DFT results

Formula	Space group	Case	Method	Remark	Result
Ru substituting for Al at the coincidence interface of Al3Sc(111) with Ru(0001)	-	one solute atom per 0.87 nm², matched at 3:13 surface cells, rotated by 16.1°, Ru strained by 2.7% and 2.7%	r2SCAN	this method missed its lab check; an idealized interface, with no sites tried inside the Ru; the conductor would break within itself first	effect of solute on work of separation, per solute atom, Rice-Wang (positive = cohesion-enhancing, negative = embrittling), Al₃Sc-side fracture surface carrying the solute 0.38 eV; ΔW_sep/A, solute on the Al₃Sc fracture surface 0.07 J/m2
transition state for H diffusion into Mo(110)	-	the most weakly bound atom of an adsorbed layer of 10.7 H atoms/nm² (6 per cell), with the others left on the surface, between its most stable site up to 2.15 Å deep and that 2.15 to 4.3 Å deep	rev-vdW-DF2	-	lower frequency of the two H modes orthogonal to the reaction coordinate in a rigid host 1243 cm^-1; H vib. freq. (fixed host, higher of 2 modes ⊥ to path) 2029 cm^-1
WSe2	-	recoiling W atom, 2H polytype, bonded to 6 Se, 150-atom cell at 0 K, at r2SCAN+rVV10's lattice, kicked along [-0.32 1 -0.68 -0.47], 16° from pointing at a bonded neighbour, on a line that passes 0.7 Å from the Se atom 2.4 Å ahead, one trajectory after a recoil of 29.7 eV	r2SCAN	not checked against measurements	stored energy E_stored of the displacement damage after structural relaxation 8.56 eV
reaction Ni(Me-amd)2* → Ni(Me-amd)* + Me-amd* on Ni/Si-terminated NiSi(111) precovered with 1.3 Me-amd per nm²	-	1.54 nm² cell, Me-amd: N,N'-dimethylacetamidinate	rev-vdW-DF2	this method missed its lab check on clean surfaces' barriers; the surface itself rearranges	activation barrier relative to the adsorbed reactant 0.54 eV; transition-state energy relative to the gas-phase reactant -3.68 eV; ETS(covered) − ETS(clean), both relative to the gas phase 0.99 eV
insertion reaction SiH₂I₂ + GeH₂ → GeH₂ISiH₂I in the gas phase	-	-	ωB97X-D3(BJ)	-	reaction entropy change ΔS at 298 K and a pressure of 1 bar -152.7 J/(mol K); ΔZPVE from reactants to products 13.5 kJ mol⁻¹
HF₂⁻-mediated Mo–O bond scission in the MoO₃ model cluster MoO₂(OH)-OMoO₂OH in water	-	6 further explicit waters, etchant at 1 mol/L, a path on which the metal first binds the new group	ωB97M-V/SMD//B3LYP-D4	this method missed its lab check; includes the metal's uptake of water; the metal may hold too few waters; forms with a further bridge, which can be much lower, were left out	electronic energy of the pre-reaction complex with respect to the separated reactants -75.9 kJ mol⁻¹; ΔE‡_el (separated reactants → TS1, Mo-F bond formation) -67.6 kJ mol⁻¹; electronic energy of INT1 (scissile bond intact, new group other than water bound to the metal) relative to the isolated reactants -111.9 kJ mol⁻¹; ZPE-uncorrected electronic energy of TS2 relative to separated reactants, Mo-F forming plus H transfer -86.0 kJ mol⁻¹; electronic energy change from separated reactants to the second intermediate, in which the metal has gained a ligand other than water and the bond is still intact -133.1 kJ mol⁻¹; electronic energy of the third transition state (Mo–O bond breaking) with respect to the separated reactants -90.7 kJ mol⁻¹
Si(001)(2×1)-Cl	-	band of the Ge-Si stretch of Si bonded to three Cl and Ge (mixed with the symmetric Si-Cl stretch of Cl bonded to Si; skeletal bend at Si bonded to three Cl and Ge; one mode per cell) at the reacting site after the step SiCl2(g) + Cl* → SiCl3* (at a surface Ge atom next to Ge), 2.4 nm² cell	rev-vdW-DF2	the product may have lower forms	harmonic frequency 311 cm^-1
α-In₂Se₃-structured GaInSe₂Te monolayer ordered Se-Ga-Te-In-Se from its bottom face	-	the polar form is the one with its fourfold metal below, in a form that is polar, but stacked as AbBaC, on the polar form's lattice	r2SCAN	not checked against measurements; rough, as the gap is nearly or fully closed; the gap closes away from the polar form, so it's sensitive to the k-mesh	energy relative to the polar form -4.24 meV per 5-atom cell
zircon-type O₄SiZr	-	defect pair of a vacancy on the zirconium sublattice and a fluorine atom occupying an oxygen lattice site, charge 0, spin 1/2, about C1 symmetry, nucleus: F with 1 Si at 1.62 Å and 1 Zr at 2.48 Å, part of the defect, 3.17 Å from the atom with the most spin	HSE06	this charge is never the stable one; in a test radical the isotropic part was over 25% off the all-electron value	principal fluorine-19 hyperfine coupling closest to zero -3.15 MHz; principal fluorine-19 hyperfine coupling of intermediate magnitude -3.20 MHz; principal fluorine-19 hyperfine coupling of greatest magnitude 5.14 MHz; core-polarisation correction to a_iso(¹⁹F) -0.45 MHz
MgZn3Se4	P-43m	Pt on Zn's site, an ordered alloy	DD-RSH-CAM	-	PL FWHM (300 K, hole capture, initial charge -1) 0.49 eV
o-HfO₂	Pca2₁	defect pair of a tantalum atom occupying a hafnium lattice site and a scandium atom occupying a hafnium lattice site, charge -1, spin 1/2, about C1 symmetry, nucleus: O with 1 Ta at 2.13 Å and 3 Hf at 2.13 to 2.24 Å, 2.13 Å from the atom with the most spin	PBEsol on HSE06 geometries	the electron may be partly the host's own	¹⁷O Fermi contact term 1.55 MHz; anisotropic part b of the ¹⁷O hyperfine interaction (A∥ = a_iso + 2b) -3.31 MHz; oxygen-17 quadrupole coupling constant (QCC) 0.94 MHz; Voronoi spin population of the atom 0.040 electrons
O_i point defect near the interface of a-La₂O₃ on a-SiO₂	-	2.7 Å into the amorphous La2O3 from interface 1, bonded to 2 La + 1 O at charge 0, bonded to 3 La + 1 Si at charge -2	r2SCAN	one site in one model; a metastable level in HSE06; includes a wider rearrangement of the stack; the defect moves or rebonds away from this site; not converged with the cell's size; the same calculation in HSE06 missed its lab check	(-1/-2) charge transition level above the a-La₂O₃ VBM 0.49 eV
ZnO	P63mc	interstitial Na at the threading screw (c-type) dislocation, Burgers vector [0001], line along [0001], lowest core structure found, one defect per 10.4 Å of line	r2SCAN	-	shortest interatomic distance from Na in the bulk crystal (charge state +1) 2.15 Å; Lowdin charge of Na, bulk defect in charge state +1 0.68 e
gas-phase oxidative addition Ru(cod)(CO)2 + SiH2Cl2 → Ru(SiH2Cl)(cod)Cl(CO)2	-	cod: 1,5-cyclooctadiene	ωB97X-D3(BJ)	-	reaction entropy change ΔS at 298 K and a pressure of 1 bar -185.6 J/(mol K); ΔZPVE from reactants to products 7.9 kJ mol⁻¹
zinc-blende GeSi	-	iridium atom occupying a silicon lattice site, ordered model, charge +1, no free-carrier scattering, 1e20 defects/cm³	PBEsol (partly with r2SCAN force constants) + T-matrix and Boltzmann transport	the same calculation in r2SCAN missed its lab check on dopants that give free carriers; from a small supercell, whose images affect the defect strongly; the real, disordered material conducts heat much less well	loss of lattice thermal conductivity (LTC) at room temperature 67 %; 300 K thermal resistivity rise due to defects 19 m K/kW
Pd_1 on clean InAs(110)	-	-	rev-vdW-DF2	the same calculation in r2SCAN+rVV10 missed its lab check on metal adatoms; the adatom is metastable, as it's lower once it enters or rearranges the surface; it lies within the top layers, so is no ordinary adatom	Eb of the adatom relative to the free atom (negative = bound) -3.366 eV
rutile (O₂Ti)	-	hydrogen in an interstitial position, net spin 0 μB at charge +1 and 1 μB at charge 0	DD-r2SCAN	depends on the cell's size; such values missed their lab check	relaxation energy in charge state +1, from the equilibrium geometry of charge state 0 0.89 eV; Huang–Rhys S of the final charge state +1 after a vertical transition at the geometry of charge state 0 22; effective vibrational energy ħΩ of the charge +1 state along the +1/0 configuration coordinate 33 meV; effective vibrational energy ħΩ of the charge 0 state along the +1/0 configuration coordinate 29 meV
amorphous SiO₂ with free surface OH in reconstructed form, with HCl added at 0.7 per nm²	-	recoil ejection of Cl from the surface, kick along the outward normal to the Cl atom, which has 1 Cl-Si bond to the surface and lies 0.33 Å below the highest atom, 1.45 nm² cell at 0 K, one trajectory after a recoil of 6.906 eV	r2SCAN molecular dynamics	a learned potential made the glass	Cl height change z(8.74 fs) − z(0) 0.52 Å; Cl height change z(17.74 fs) − z(0) 1.01 Å; Cl height change z(29.74 fs) − z(0) 1.56 Å; Cl height change z(41.74 fs) − z(0) 2.01 Å; Cl height change z(59.74 fs) − z(0) 2.53 Å; Cl height change z(80.74 fs) − z(0) 3.03 Å
the gas-phase dissociative ionization e⁻ + V(OH)(OEt)3 → V(OH)(OEt)2⁺ + OEt + 2 e⁻	-	-	PBE0-D3(BJ)//ωB97X-D3(BJ)	not checked against measurements; a structure keeps a stray imaginary mode	thermochemical threshold Eth(0 K) 10.05 eV
otherwise clean GaAs(001)-β2(2×4)	-	reaction C2H5* → H* + C2H4(g) (β-hydride elimination; the group's β H atom goes to a surface Ga atom that is bonded to its site) at the two atoms of one dimer (As-C2H5 and bare As), the dimer is a top one, 2.55 nm² cell	RPBE//r2SCAN+rVV10	not checked against measurements; the saddle covers only part of the step	reverse reaction barrier, largest minimum-to-saddle-point rise 0.59 eV
amorphous Ga2O3	-	O atom (neighbours Ga at 1.84 Å (which has 4 O), Ga at 1.91 Å (4 O), Ga at 2.01 Å (3 O); 2.95 Å from the defect) at an O vacancy (charge 0; the missing O was bonded to 3 Ga; nearest metals Ga at 1.4 Å, Ga at 1.5 Å, Ga at 2.3 Å, Ga at 3.3 Å and Ga at 3.3 Å), 1 eV broadening, energy scale calibrated to ZnO's measured peak	LAK with a full core hole on r2SCAN geometries	such values missed their lab check; a learned potential made the glass	oxygen K-edge XAS onset (0.25 Mb cross-section threshold) 532.37 eV; O K-edge XAS centroid (528–548 eV) 538.37 eV; 1st peak energy in O K-XANES (of 3 peaks) 535.6 eV; O K-edge XAS peak position (peak 2 of 3) 538.6 eV; E_peak (O K-edge absorption, peak 3 of 3) 540.5 eV
surface reaction Ni(CH₂CHCH₂)₂(ads) → Ni(CH₂CHCH₂)(CH₂CHCH)(ads) + H(ads) on Al/Ni-terminated NiAl(110) with 22.4 Ni adatoms per nm²	-	0.94 nm² cell	harmonic transition-state theory on RPBE//rev-vdW-DF2	the surface itself rearranges; the layer rearranges into a higher form than its reference, and a lower one may exist; an adsorbed state may be short-lived; may be too fast, as any rise to the separated fragments isn't counted	lg(k_fwd/s⁻¹) at 200 °C -1.1; lg(k_fwd/s⁻¹) at 300 °C 1.2; lg(k_fwd/s⁻¹) at 400 °C 2.8
O_i point defect near the interface of a-Al₂O₃ on a-SiO₂	-	5.6 Å into the amorphous SiO2 from interface 1, bonded to 1 O + 1 Si at charge +1, bonded to 2 Si at charge -2, Fermi level at the VBM of amorphous Al2O3, against O2 molecules	HISS	one site in one model; not converged with the cell's size; not checked against measurements	formation energy (q = +1) -0.30 eV; formation energy (q = 0) 0.39 eV; formation energy (q = -1) 4.77 eV
clean (110) surface of GaAs	-	reaction PH3(g) → PH2* + H* (dissociative adsorption; PH2 goes to the In atom and H to the As atom) at two bonded surface atoms (bare In and bare As), 1.35 nm² cell	transition-state theory on HSE06-D3(BJ)//r2SCAN+rVV10	r2SCAN+rVV10 missed its lab check on barriers	log10 of the number of barrier crossings per second per free site from the gas at 1 Torr, 400 °C -2.3; log10 of the number of barrier crossings per second per free site from the gas at 1 Torr, 550 °C -1.3; log10 of the number of barrier crossings per second per free site from the gas at 1 Torr, 700 °C -0.6
single N atom adsorbed on W(211)	-	-	r2SCAN+rVV10	this method missed its lab check on barriers; the program warned about an electronic state; the slab's magnetism may be an artefact	lowest-barrier direction's hop activation energy 0.874 eV; ΔE_hop, second easiest direction 1.204 eV
bare Al(111)	-	band of the bend of CH bonded to two C (mixed with the C-C stretch of CH bonded to two C; the 4th highest in wavenumber of 6 such; one mode per cell) at the reacting site after the step RuCp2 → Ru(C5H5)* + C5H5*, 1.1 nm² cell	r2SCAN+rVV10	such values missed their lab check in r2SCAN+rVV10; the product may have lower forms	harmonic frequency 1002 cm^-1; ω_harm (D in place of H) 770 cm^-1
C	Fd3̄m	defect pair of hydrogen in an interstitial position and a substitutional beryllium impurity, charge -1, atom: C with 1 H at 1.12 Å, 3 C at 1.52 to 1.53 Å and 1 Be at 1.87 Å, 1.1 Å from the defect	HSE06 ΔSCF on r2SCAN geometries	such values missed their lab check; one k-point can split like atoms by about 0.3 eV; it made C-H's shift too negative	C 1s core-level binding energy shift from the defect-free crystal -1.37 eV
GaN(0001) with 0.75 ML Cl (relative to top-layer Ga)	-	ligand transfer Cl* + HCOOH → HCOO* + HCl, which hands HCOO to a top Ga atom (originally bonded to 3 N and 2 Cl), 1.05 nm² cell	RPBE//r2SCAN+rVV10	not checked against measurements; the polar slab has an unscreened field	pre-reaction adsorption energy, negative for a bound state 0.46 eV; energy change of reaction at infinite separation of reactants and products, using the lowest-energy form of the surface found -0.08 eV
4H-CSi	-	defect pair of a scandium atom occupying a silicon lattice site and a phosphorus atom occupying a carbon lattice site, 4H polytype, charge +1, spin 1/2, on the quasi-cubic site of C and the quasi-cubic site of Si, about Cs symmetry, nucleus: Sc with 4 C at 2.07 to 2.37 Å and 1 P at 2.43 Å, part of the defect, 2.14 Å from the atom with the most spin	DD-PBE0 on HSE06 geometries	not checked against measurements	e²qQ/h of ⁴⁵Sc 15.3 MHz
reaction Ir(C2H4)2(acac)* → Ir(C2H4)(acac)* + C2H4* on Ir(211) precovered with 1.6 acac per nm²	-	1.82 nm² cell, acac: acetylacetonate	harmonic transition-state theory on RPBE//rev-vdW-DF2	the layer has a lower arrangement that the search missed; the barrier may be too high, as the path starts above the reactants' lowest state; the layer rearranges into a higher form than its reference, and a lower one may exist; the search may have missed a lower arrangement of the layer; DFT didn't follow the whole path; may be too fast, as any rise to the separated fragments isn't counted	log10 γ (reaction probability per gas-phase collision with the surface, no blocking by the layer, 300 °C) -13.1
anatase TiO₂ supercell of 16 formula units with 1 Ti replaced by Pb and 2 H added interstitially	-	lowest arrangement found, stress-free, space group C2, the ideal anatase cell's axes a ≤ b	r2SCAN+rVV10	not checked against measurements	a 3.765 Å; lattice parameter b 3.765 Å; unit-cell edge length c 10.102 Å; formula-unit volume 35.80 Å³; maximum deviation from 90° of the angles between lattice vectors 0.1 deg
wurtzite GaN co-doped with Be (25% of cation sites) and Si (25% of cation sites)	-	stress-free, one quasi-random Ga24Be12Si12N48 cell, lowest unconstrained path found for polarization reversal in 48 formula units	r2SCAN	not checked against measurements	polarization switching barrier 90.6 meV per formula unit